Simulation summary

- Sn:Hf0.5Zr0.5O2 in the antipolar Pbca phase, 18.8 cation% Sn, σ = 0, single SQS configuration, Hf13Zr13Sn6O64: DFT-r2SCAN (remark: not checked against measurements) shortest edge of the pseudocubic cell 5.022 Å, middle edge of the pseudocubic cell 5.077 Å, longest edge of the pseudocubic cell 5.238 Å
- tetragonal HfO2 in P42/nmc with Al at 6.25% and Sc at 6.25% of the cation sites and O vacancies at 3.12% of the O sites for charge neutrality, σ = 0, single SQS configuration, Hf28Al2Sc2O62: DFT-r2SCAN (remark: not checked against measurements; the tetragonal cell is distorted, and is tetragonal only on average) shortest edge of the pseudocubic cell 5.056 Å, middle edge of the pseudocubic cell 5.076 Å, longest edge of the pseudocubic cell 5.151 Å
- P21/c monoclinic phase of HfO2 with C dopants occupying 3.12% of cation sites, σ = 0, single SQS configuration, Hf31CO64: DFT-r2SCAN (remark: not checked against measurements) shortest edge of the pseudocubic cell 5.131 Å, middle edge of the pseudocubic cell 5.165 Å, longest edge of the pseudocubic cell 5.304 Å
- monoclinic P21/c-phase ZrO2 containing Ce on 6.25% of the cation sites, with the dopants filling one cation plane and then the adjacent one, normal to the polar phase's c axis, relaxed lattice, Zr30Ce2O64 simulation cell: r2SCAN+rVV10 shortest edge of the pseudocubic cell 5.152 Å, middle edge of the pseudocubic cell 5.256 Å, longest edge of the pseudocubic cell 5.310 Å
- monoclinic ZrO2, space group P21/c, doped with aluminum (18.8% of cation sites) and containing 4.69% compensating oxygen vacancies, σ = 0, single SQS configuration, Zr26Al6O61: r2SCAN+rVV10 (remark: not checked against measurements) shortest edge of the pseudocubic cell 5.063 Å, middle edge of the pseudocubic cell 5.130 Å, longest edge of the pseudocubic cell 5.247 Å
- yttrium-doped tetragonal ZrO2 (space group P42/nmc) with Y on 6.25% of its cation sites and compensating vacancies on 1.56% of its O sites, epitaxially strained to the (001) plane of the polar phase at +1% biaxial strain, in its own lowest-energy orientation, single Zr30Y2O63 SQS: DFT-PBEsol (remark: not checked against measurements) shortest edge of the pseudocubic cell 5.058 Å, middle edge of the pseudocubic cell 5.116 Å, longest edge of the pseudocubic cell 5.318 Å
- tetragonal Hf0.5Zr0.5O2:Gd,Ta (P42/nmc, 6.25% Gd and 6.25% Ta relative to all cations), σ = 0, single SQS configuration, Hf14Zr14Gd2Ta2O64: DFT (LDA) (remark: not checked against measurements) shortest edge of the pseudocubic cell 5.032 Å, middle edge of the pseudocubic cell 5.047 Å, longest edge of the pseudocubic cell 5.110 Å
- cobalt-doped tetragonal Hf0.5Zr0.5O2 (space group P42/nmc) with Co on 9.38% of its cation sites and compensating vacancies on 4.69% of its O sites, σ = 0, single SQS configuration, Zr15Hf14Co3O61: DFT-HSE06 (remark: not checked against measurements; the tetragonal cell is distorted, and is tetragonal only on average) shortest edge of the pseudocubic cell 5.069 Å, middle edge of the pseudocubic cell 5.077 Å, longest edge of the pseudocubic cell 5.156 Å
- Al-doped antipolar orthorhombic Pbca Hf0.5Zr0.5O2 with 6.25% Al on the cation sites and 1.56% charge-compensating O vacancies on the O sites, epitaxially strained to the (111) plane of the polar phase at -2% biaxial strain, in its own lowest-energy orientation, single Hf15Zr15Al2O63 SQS: r2SCAN+rVV10 (remark: not checked against measurements) shortest edge of the pseudocubic cell 4.955 Å, middle edge of the pseudocubic cell 5.022 Å, longest edge of the pseudocubic cell 5.181 Å
- Mg-doped antipolar orthorhombic Pbca HfO2 with 3.12% Mg on the cation sites and 1.56% charge-compensating O vacancies on the O sites, epitaxially strained to the (111) plane of the polar phase at -2% biaxial strain, in its own lowest-energy orientation, single Hf31MgO63 SQS: DFT-PBEsol (remark: not checked against measurements) shortest edge of the pseudocubic cell 4.963 Å, middle edge of the pseudocubic cell 5.023 Å, longest edge of the pseudocubic cell 5.179 Å
- gallium-doped tetragonal Hf0.5Zr0.5O2 (space group P42/nmc) with Ga on 12.5% of its cation sites and compensating vacancies on 3.12% of its O sites, epitaxially strained to the (111) plane of the polar phase at -2% biaxial strain, in its own lowest-energy orientation, single Hf14Zr14Ga4O62 SQS: DFT (LDA) (remark: not checked against measurements; the tetragonal cell is distorted, and is tetragonal only on average) shortest edge of the pseudocubic cell 4.991 Å, middle edge of the pseudocubic cell 5.018 Å, longest edge of the pseudocubic cell 5.084 Å
- nonpolar Pbcn phase of HfO2 with 6.25% cation-site Nb and 3.12% anion-site N substitution, σ = 0, single SQS configuration, Hf30Nb2O62N2: DFT-r2SCAN (remark: not checked against measurements) shortest edge of the pseudocubic cell 4.899 Å, middle edge of the pseudocubic cell 5.212 Å, longest edge of the pseudocubic cell 5.741 Å
- Hf0.5Zr0.5O2 (polar orthorhombic Pca2₁) doped with Gd on 6.25% of the cation sublattice and charge-balanced by vacancies on 1.56% of O sites, epitaxially strained to the (111) plane of the polar phase at +3% biaxial strain, in its own lowest-energy orientation, single Hf15Zr15Gd2O63 SQS: DFT (LDA) (remark: not checked against measurements) shortest edge of the pseudocubic cell 5.082 Å, middle edge of the pseudocubic cell 5.091 Å, longest edge of the pseudocubic cell 5.266 Å
- monoclinic HfO2 (P21/c) alloyed with Y and Nb at 6.25% and 6.25% of the metal sites, respectively, epitaxially strained to the (001) plane of the polar phase at +2% biaxial strain, in its own lowest-energy orientation, single Hf28Y2Nb2O64 SQS: DFT (LDA) (remark: not checked against measurements) shortest edge of the pseudocubic cell 5.081 Å, middle edge of the pseudocubic cell 5.089 Å, longest edge of the pseudocubic cell 5.293 Å
- ZrO2 (polar orthorhombic Pca2₁) doped with Gd on 6.25% of the cation sublattice and charge-balanced by vacancies on 1.56% of O sites, epitaxially strained to the (001) plane of the polar phase at +2% biaxial strain, in its own lowest-energy orientation, single Zr30Gd2O63 SQS: r2SCAN+rVV10 (remark: not checked against measurements) shortest edge of the pseudocubic cell 5.028 Å, middle edge of the pseudocubic cell 5.190 Å, longest edge of the pseudocubic cell 5.382 Å
- nonpolar orthorhombic Pbcn polymorph of HfO2 at an Mn cation fraction of 6.25% and a compensating O-vacancy site fraction of 3.12%, σ = 0, single SQS configuration, Hf30Mn2O62: DFT-PBEsol (remark: not checked against measurements) shortest edge of the pseudocubic cell 4.935 Å, middle edge of the pseudocubic cell 5.192 Å, longest edge of the pseudocubic cell 5.648 Å
- P42/nmc-phase HfO2 (tetragonal), coherent with the (011) plane of the polar phase at 0% biaxial strain, in its own most stable orientation: DFT-PBEsol (remark: not checked against measurements) shortest edge of the pseudocubic cell 5.036 Å, middle edge of the pseudocubic cell 5.036 Å, longest edge of the pseudocubic cell 5.228 Å
- monoclinic HfO2, space group P21/c, doped with barium (3.12% of cation sites) and containing 1.56% compensating oxygen vacancies, epitaxially strained to the (111) plane of the polar phase at -1% biaxial strain, in its own lowest-energy orientation, single Hf31BaO63 SQS: r2SCAN+rVV10 (remark: not checked against measurements) shortest edge of the pseudocubic cell 5.066 Å, middle edge of the pseudocubic cell 5.147 Å, longest edge of the pseudocubic cell 5.378 Å
- neodymium-doped tetragonal HfO2 (space group P42/nmc) with Nd on 6.25% of its cation sites and compensating vacancies on 1.56% of its O sites, epitaxially strained to the (111) plane of the polar phase at -2% biaxial strain, in its own lowest-energy orientation, single Hf30Nd2O63 SQS: DFT (LDA) (remark: not checked against measurements; the tetragonal cell is distorted, and is tetragonal only on average) shortest edge of the pseudocubic cell 5.030 Å, middle edge of the pseudocubic cell 5.044 Å, longest edge of the pseudocubic cell 5.099 Å
- monoclinic HfO2 (P21/c) alloyed with Gd and Ta at 6.25% and 6.25% of the metal sites, respectively, σ = 0, single SQS configuration, Hf28Gd2Ta2O64: r2SCAN+rVV10 (remark: not checked against measurements) shortest edge of the pseudocubic cell 5.104 Å, middle edge of the pseudocubic cell 5.203 Å, longest edge of the pseudocubic cell 5.266 Å
- monoclinic ZrO2, space group P21/c, doped with bismuth (6.25% of cation sites) and containing 1.56% compensating oxygen vacancies, σ = 0, single SQS configuration, Zr30Bi2O63: DFT-PBEsol (remark: not checked against measurements) shortest edge of the pseudocubic cell 5.142 Å, middle edge of the pseudocubic cell 5.247 Å, longest edge of the pseudocubic cell 5.308 Å
- antipolar orthorhombic (Pbca) Hf0.5Zr0.5O2, clamped to the polar phase's (111) plane at -3% biaxial strain, in its own lowest orientation, one quasi-random Hf16Zr16O64 cell: DFT-PBEsol (remark: not checked against measurements) shortest edge of the pseudocubic cell 4.961 Å, middle edge of the pseudocubic cell 5.007 Å, longest edge of the pseudocubic cell 5.173 Å
- monoclinic HfO2, space group P21/c, doped with calcium (3.12% of cation sites) and containing 1.56% compensating oxygen vacancies, epitaxially strained to the (001) plane of the polar phase at 0% biaxial strain, in its own lowest-energy orientation, single Hf31CaO63 SQS: DFT (LDA) (remark: not checked against measurements) shortest edge of the pseudocubic cell 4.981 Å, middle edge of the pseudocubic cell 5.185 Å, longest edge of the pseudocubic cell 5.225 Å
- tetragonal (P42/nmc) HfO2 with N on 3.12% of the anion sites and compensating vacancies on 1.56% of the O sites, clamped to the polar phase's (111) plane at +2% biaxial strain, in its own lowest orientation, Hf32O61N2 cell: r2SCAN+rVV10 (remark: not checked against measurements; the tetragonal cell is distorted, and is tetragonal only on average) shortest edge of the pseudocubic cell 5.068 Å, middle edge of the pseudocubic cell 5.103 Å, longest edge of the pseudocubic cell 5.182 Å